Simulation summary

| crystal | space group | system | theory | relative coherence contribution to the lattice thermal conductivity at 300 K (BTE, r2SCAN, one element's mass changed) [%] | 4-phonon to total scattering rate ratio τ_4ph⁻¹/τ_tot⁻¹ for heat-carrying modes with one element's mass rescaled (phonon BTE, r2SCAN, 300 K) [%] | mean free path Λ50 at which the normalized cumulative κ_lat reaches 0.5 (r²SCAN BTE, one element's mass modified, T = 300 K) [nm] | r2SCAN phonon thermal conductivity in the a direction at 300 K from Boltzmann transport theory with one element's mass artificially altered [W m-1 K-1] | b-direction κph at 300 K from the Peierls–Boltzmann equation at the r²SCAN level, with one element assigned a different atomic mass [W m-1 K-1] | c-axis lattice thermal conductivity at 300 K from the Boltzmann transport equation in r2SCAN with the atomic mass of one element altered [W m-1 K-1] |
|---|---|---|---|---|---|---|---|---|---|
| wurtzite-derived Zn2PN3 | - | temperature: 300, mass of: P, mass: 92.9 | Boltzmann equation in r2SCAN, with P's mass set to 92.9 | 0.76 | 4.1 | 272.3 | 31.94 | 31.07 | 37.10 |
| ScInS3 | I41/amd | temperature: 300, grain: 50, mass of: In, mass: 45.0 | Boltzmann equation in r2SCAN, with In's mass set to 45 | 9.09 | 6.1 | 95.5 | 4.52 | 4.52 | 4.00 |
| Cs2Sn2O3 | Pnma | temperature: 300, mass of: Cs, mass: 39.1 | Boltzmann equation in r2SCAN+rVV10, with Cs's mass set to 39.1 | 12.65 | 9.2 | 19.4 | 0.48 | 2.66 | 1.27 |
| Sc2GeO5 | P21/c | temperature: 300, mass of: Sc, mass: 167.3 | Boltzmann equation in r2SCAN, with Sc's mass set to 167.3 | 37.82 | 16.6 | 6.7 | 1.50 | 1.38 | 1.59 |
| Ca2HfO4 | Pbam | temperature: 300, mass of: Ca, mass: 137.0 | Boltzmann equation in r2SCAN, with Ca's mass set to 137 | 4.01 | 5.8 | 41.4 | 6.35 | 6.25 | 11.19 |
| Mg2CdO3 | P-3m1 | temperature: 300, mass of: Cd, mass: 38.1 | Boltzmann equation in r2SCAN, with Cd's mass set to 38.1 | 2.87 | 8.7 | 15.7 | 16.68 | 16.68 | 16.03 |
| germanium disulfide | Ibam | temperature: 300, mass of: S, mass: 204.2 | Boltzmann equation in r2SCAN+rVV10, with S's mass set to 204.2 | 3.63 | 21.4 | 21.9 | 0.39 | 0.49 | 10.61 |
| ZnWO4 | P2/c | temperature: 300, mass of: W, mass: 65.4 | Boltzmann equation in r2SCAN, with W's mass set to 65.4 | 9.45 | 9.7 | 10.6 | 4.38 | 2.84 | 6.75 |
| BiScS3 | P21/m | temperature: 300, mass of: Bi, mass: 121.8 | Boltzmann equation in r2SCAN+D4, with Bi's mass set to 121.8 | 3.08 | 4.1 | 84.0 | 6.19 | 7.29 | 1.36 |
| SrCaMgBi2 | Cmc21 | temperature: 300, mass of: Sr, mass: 137.3 | Boltzmann equation in r2SCAN+rVV10, with Sr's mass set to 137.3 | 5.76 | 15.4 | 24.3 | 2.15 | 1.48 | 1.00 |
| CdInPS | R3m | temperature: 300, mass of: S, mass: 12.0 | Boltzmann equation in r2SCAN, with S's mass set to 12 | 0.00 | 21.0 | 274.0 | 20.00 | 20.00 | 19.52 |
| Cs2Pt3Se4 | Fmmm | temperature: 300, mass of: Cs, mass: 300.0 | Boltzmann equation in r2SCAN, with Cs's mass set to 300 | 4.07 | 16.1 | 12.0 | 2.44 | 2.22 | 0.26 |
| Mg2Si2AsP3 | C2 | temperature: 300, mass of: Mg, mass: 112.4 | Boltzmann equation in r2SCAN, with Mg's mass set to 112.4 | 0.54 | 6.9 | 326.5 | 11.57 | 11.86 | 12.36 |
| chalcopyrite magnesium germanium phosphide | - | temperature: 300, grain: 20, mass of: Ge, mass: 118.7 | Boltzmann equation in r2SCAN, with Ge's mass set to 118.7 | 1.00 | 6.0 | 220.0 | 18.83 | 18.83 | 22.16 |
| Mg4Te3Se | P-4m2 | temperature: 300, mass of: Mg, mass: 112.4 | Boltzmann equation in r2SCAN+rVV10, with Mg's mass set to 112.4 | 1.00 | 16.0 | 95.6 | 6.69 | 6.69 | 5.74 |
| BeCdSn2As4 | I-42m | temperature: 300, mass of: Sn, mass: 207.2 | Boltzmann equation in r2SCAN+rVV10, with Sn's mass set to 207.2 | 0.51 | 14.2 | 193.8 | 14.33 | 14.33 | 11.47 |
| KLaSe2 | R-3m | temperature: 300, mass of: K, mass: 132.9 | Boltzmann equation in r2SCAN, with K's mass set to 132.9 | 2.74 | 11.2 | 14.9 | 2.68 | 2.68 | 1.37 |
| Ca2ScNbO6 | P21/c | temperature: 300, mass of: Ca, mass: 120.0 | Boltzmann equation in r2SCAN, with Ca's mass set to 120 | 14.00 | 10.0 | 48.1 | 3.98 | 3.84 | 4.32 |
| MgCd2Te3 | Imm2 | temperature: 300, mass of: Cd, mass: 200.6 | Boltzmann equation in r2SCAN, with Cd's mass set to 200.6 | 1.64 | 18.8 | 205.8 | 3.87 | 3.12 | 3.55 |
| NaTa3O8 | Ibam | temperature: 300, mass of: Na, mass: 107.9 | Boltzmann equation in r2SCAN, with Na's mass set to 107.9 | 26.77 | 14.5 | 3.0 | 3.55 | 2.25 | 2.30 |
| Mg2HfO4 | C2/m | temperature: 300, mass of: Hf, mass: 91.2 | Boltzmann equation in r2SCAN, with Hf's mass set to 91.2 | 2.42 | 10.5 | 80.6 | 10.12 | 18.91 | 13.62 |
| Bi2MgO6 | P-31m | temperature: 300, mass of: Mg, mass: 40.1 | Boltzmann equation in r2SCAN, with Mg's mass set to 40.1 | 4.06 | 6.4 | 30.3 | 6.77 | 6.77 | 4.84 |
| PtSe | P42/mmc | temperature: 300, mass of: Se, mass: 32.1 | Boltzmann equation in r2SCAN, with Se's mass set to 32.1 | 0.13 | 9.5 | 161.3 | 52.42 | 52.42 | 48.57 |
| Mg2ZnO3 | P-3m1 | temperature: 300, grain: 20, mass of: Zn, mass: 112.4 | Boltzmann equation in r2SCAN, with Zn's mass set to 112.4 | 4.42 | 10.0 | 8.8 | 12.36 | 12.36 | 7.27 |